Calculated properties

[r²SCAN] stannite Cu2CdSnS4 (space group I-42m), Mo substituting for Sn, 1 in 5: net spin magnetic moment per cell = 2.003 μ_B, maximum spin magnetic moment on a single atom = 1.515 μ_B
[r²SCAN] TlInF3 (space group I4/mmm), (100) surface, 8.6 Å film: surface formation energy = 0.33 J m⁻²
[GFN1-xTB (tight binding)] Pt₃S₄Se₄Sn (space group P3m1): calculated E_LUMO − E_HOMO = 0.000 eV
[PBEsol] Sc2Rh5B2Si (space group P4/mbm), Sb substituting for Si, 1 in 4: substitution energy = 1.18 eV